BN/Mo(110) / rev-vdW-DF2 (remark: this method missed its lab check) / formation energy taking BH3(g), NH3(g) and H2(g) as reference states -2.40 eV
CH3NC(CH3)(O)NCH3 adsorbed on Ni(111) / optB88-vdW//rev-vdW-DF2 (remark: the same calculation in rev-vdW-DF2 missed its lab check) / formation energy w.r.t. CH4(g) + NH3(g) + H2O(g) + H2(g) 4.26 eV
CH2NC/Ir(111) / rev-vdW-DF2 (remark: this method missed its lab check) / formation energy taking CH4(g), NH3(g) and H2(g) as reference states 2.72 eV
CH3C_ad on N-term. ε-TaN(10-11) / RPBE//rev-vdW-DF2 (remark: the same calculation in rev-vdW-DF2 missed its lab check) / E_f (vs. CH4(g), H2(g)) 1.42 eV
Mo((CH3)3CNH)((CH3)3CN)(NH) adsorbed on Mo/N-terminated β-Mo2N(001) / optB88-vdW//rev-vdW-DF2 (remark: the same calculation in rev-vdW-DF2 missed its lab check) / energy of formation from Mo(s), CH4(g), NH3(g) and H2(g) 2.22 eV
interstitial O near the interface of orthorhombic HfO2(100) on amorphous SiO2, 6.2 Å into the amorphous SiO2 from interface 2, bonded to 2 Si at charge 0, bonded to 2 Si at charge -2, Fermi level at the VBM of orthorhombic HfO2, against O2 molecules / DFT (r2SCAN) (remark: one site in one model; not checked against measurements) / E^f (q = 0) 1.80 eV
CN on Si-terminated hexagonal MoSi2(10-11) / optB88-vdW//rev-vdW-DF2 (remark: the same calculation in rev-vdW-DF2 missed its lab check; the surface itself rearranges) / formation energy taking CH4(g), NH3(g) and H2(g) as reference states 1.79 eV
CCO on Rh(211) with 16.9 preadsorbed O atoms per nm², cell cross-section 1.07 nm^2 / r2SCAN+rVV10//rev-vdW-DF2 (remark: the same calculation in rev-vdW-DF2 missed its lab check on clean surfaces; the surface itself rearranges; the layer rearranges into a lower form than its reference; may include a further rebuilding of the surface; the layer is metastable; the slab's lower magnetic state isn't used) / formation energy taking CH4(g), H2O(g) and H2(g) as reference states 3.75 eV / ΔE_ads relative to the clean surface (positive = weaker adsorption) 1.04 eV
F on O's site in amorphous InGaZnO4 of low density (5.24 g/cm³), at an O site originally bonded to Ga at 1.84 Å, Ga at 1.84 Å, Zn at 2.04 Å, Fermi level at the conduction band minimum, against ½F2 and ½O2 / DFT (r2SCAN) (remark: a learned potential made the glass; not checked against measurements; one site in one model; in a larger cell the conduction band may take its electrons; the ion has left its site, so it's more like an interstitial near a neutral vacancy) / defect formation energy E^f[X^q] for q = -1 0.66 eV
cyclo[CH2CH2CHCHCH] adsorbed on Ni/Si-terminated NiSi(010) (axes b < a < c) / rev-vdW-DF2 (remark: this method missed its lab check) / E_f (vs. CH4(g), H2(g)) 3.61 eV
SiH3SiH adsorbed on the (010) surface of ScSi with mixed Sc/Si termination (lattice parameters c < a < b) / rev-vdW-DF2 (remark: this method missed its lab check) / E_f (vs. SiH4(g), H2(g)) -1.46 eV
interstitial O in amorphous In-Zn oxide (In:Zn = 1:1), at a site where it rests at charge 0 as a peroxide ion, with O bonded to Zn at 1.94 Å, In at 2.22 Å, Zn at 2.38 Å, and O bonded to Zn at 1.95 Å, In at 2.28 Å, Zn at 2.47 Å, Fermi level at the conduction band minimum, against ½O2 / DD-PBE0 (remark: a learned potential made the glass; not checked against measurements, and a related check on crystals missed; a single hole may be bound too weakly; one site in one model) / defect formation energy E^f[X^q] for q = -1 0.73 eV
Co(tmeda)(CH3)Cl adsorbed on Al/Co-terminated CoAl(110), tmeda: tetramethylethylenediamine / rev-vdW-DF2 (remark: this method missed its lab check; some starts fell apart, so it may be short-lived) / ΔE_form, energy zero set by solid Co and CH4, NH3, HCl and H2 gases 4.61 eV
SiH3SiH2 adsorbed on Si-terminated C54-TiSi2(111) precovered with 8.8 Br per nm², 1.36 nm² cell / rev-vdW-DF2 (remark: this method missed its lab check on clean surfaces; the surface itself rearranges; the layer rearranges into a higher form than its reference, and a lower one may exist; an adsorbed state may be short-lived; the layer has a lower arrangement that the search missed; the search may have missed a lower arrangement of the layer; may include a further rebuilding of the surface; the layer is metastable) / E_f (vs. SiH4(g), H2(g)) 0.34 eV / ΔE_ads relative to the clean surface (positive = weaker adsorption) 0.87 eV
CHOH adsorbed on Si-terminated PtSi(011) (axes b < a < c) / rev-vdW-DF2 (remark: this method missed its lab check) / formation energy taking CH4(g), H2O(g) and H2(g) as reference states 1.54 eV
oxygen interstitial (O_i) in a-In-Ga-Zn-O with In:Ga:Zn = 5:1:6, at a site where it rests at charge 0 as a peroxide ion, with O bonded to Ga at 1.88 Å, In at 2.37 Å, and O bonded to Zn at 2.01 Å, Zn at 2.12 Å, In at 2.36 Å, Fermi level at the conduction band minimum, against ½O2 / HISS (remark: a learned potential made the glass; not checked against measurements, and a related check on crystals missed; one site in one model) / defect formation energy E^f[X^q] for q = 0 1.41 eV
c-CCHCHCHCHCH adsorbed on TiSi(210) with Si termination (cell axes b < c < a) / optB88-vdW//rev-vdW-DF2 (remark: the same calculation in rev-vdW-DF2 missed its lab check) / E_f (vs. CH4(g), H2(g)) 5.99 eV
C adatom on Ru(0001) precovered with 11.8 F atoms per nm², cell cross-section 1.02 nm^2 / r2SCAN+rVV10//rev-vdW-DF2 (remark: the same calculation in rev-vdW-DF2 missed its lab check on clean surfaces) / E_f (vs. CH4(g), H2(g)) 2.72 eV / ΔE_ads relative to the clean surface (positive = weaker adsorption) 1.59 eV
CHC(CF2)O adsorbed on Cu(111) / r2SCAN+rVV10//rev-vdW-DF2 (remark: the same calculation in rev-vdW-DF2 missed its lab check) / formation energy w.r.t. CH4(g) + H2O(g) + HF(g) + H2(g) 6.86 eV
star-C4 adsorbed on Si-terminated tetragonal WSi2(112), star-C4: three bare carbon atoms around a fourth / rev-vdW-DF2 (remark: this method missed its lab check; the surface itself rearranges) / E_f (vs. CH4(g), H2(g)) 7.77 eV
a-InGaZnO (In:Ga:Zn = 2:1:1) with one O atom replaced by F, averaged over sites, Fermi level at EC, chemical potentials from ½F2 and ½O2 / HSE06 (relaxed in HSE06) (remark: a learned potential made the glass; not checked against measurements; the sites that gave a value needn't be typical; some sites trap no further electrons; some of its traps are shallow in r2SCAN, and may ionise in a larger cell) / defect formation energy E^f[X^q] for q = -1 0.69 eV
oxygen interstitial defect in a-Ga-Zn-O, Ga/Zn = 5/1, at a site where it rests at charge 0 as a peroxide ion, with O bonded to Ga at 1.90 Å, and O bonded to Ga at 1.92 Å, Ga at 2.01 Å, Fermi level at the conduction band minimum, against ½O2 / HSE06 (relaxed in HSE06) (remark: a learned potential made the glass; not checked against measurements, and a related check on crystals missed; one site in one model) / defect formation energy E^f[X^q] for q = 0 1.25 eV / defect formation energy E^f[X^q] for q = -1 -0.02 eV / defect formation energy E^f[X^q] for q = -2 -2.00 eV
ring-C6 adsorbed on Si-terminated IrSi(011) (axes b < a < c), ring-C6: a ring of bare carbon atoms / optB88-vdW//rev-vdW-DF2 (remark: the same calculation in rev-vdW-DF2 missed its lab check) / E_f (vs. CH4(g), H2(g)) 12.17 eV
N on O's site in amorphous In-Ga-Zn oxide (In:Ga:Zn = 3:1:1), at an O site originally bonded to Zn at 1.91 Å, Zn at 1.94 Å, In at 2.10 Å, Fermi level at the conduction band minimum, against ½N2 and ½O2 / HSE06 (relaxed in HSE06) (remark: a learned potential made the glass; not checked against measurements, and a related check on crystals missed; one site in one model; may include the glass's own relaxation) / defect formation energy E^f[X^q] for q = 0 4.33 eV / defect formation energy E^f[X^q] for q = -1 4.24 eV